With DFT (PBE), we obtain for orthorhombic CO6Si2 in C222 an electron effective mass of 0.54 m_0.